Computed values

Task: estimate the DFT-LDA result for a sheet of InGa3S4 (remark: doubtful: it includes the strain energy of another functional's geometry).
Answer: enthalpy of formation -0.66 eV per atom

Task: estimate the DFT-LDA result for ScAlN2 [No. 12].
Answer: enthalpy of formation -1.92 eV per atom

Q: What does DFT (PBEsol) give for Bi2O2Te [No. 139]?
A: The enthalpy of formation is -0.98 eV per atom.

Q: What does DFT (PBEsol) give for CrFeAs2 [Pmc21]?
A: The enthalpy of formation is -0.25 eV per atom.

Task: estimate the r2SCAN meta-GGA result for MgZn4O5 [No. 12].
Answer: enthalpy of formation -1.82 eV per atom

Q: What does r2SCAN meta-GGA give for K5Sr2Sb3 [No. 139]?
A: The enthalpy of formation is -0.79 eV per atom.

Task: estimate the PET-OMAD-S+D3(BJ) (machine-learned potential) result for chalcopyrite AgGaS2 [I-42d].
Answer: enthalpy of formation -0.57 eV per atom
When it is measured, the formation enthalpy is -302.8 kJ/mol (298 K, EMF).

Q: What does SevenNet-0 (machine-learned potential) give for Mg3ZnF8 [No. 12]?
A: The enthalpy of formation is -3.20 eV per atom.

Q: What does SevenNet-l3i5 (machine-learned potential) give for PbSeO3 [P21/m]?
A: The enthalpy of formation is -1.04 eV per atom.
In experiments on it, the formation enthalpy is -532.08 kJ/mol (single crystal, 298 K, solution calorimetry).

Q: What does PET-OMAD-S (machine-learned potential) give for Al8Sb7As [No. 42]?
A: The enthalpy of formation is -0.15 eV per atom.

Task: estimate the rev-vdW-DF2 result for L12 ZrIr3 [No. 221] (remark: doubtful: it includes the strain energy of another functional's geometry).
Answer: enthalpy of formation -0.76 eV per atom

Q: What does DFT (PBE) give for WN [No. 186]?
A: The enthalpy of formation is -0.08 eV per atom.
Experimentally, WN (δ, WC-type, P-6m2) has a formation enthalpy of -24.5 kJ/mol, or -0.127 eV/atom (298 K).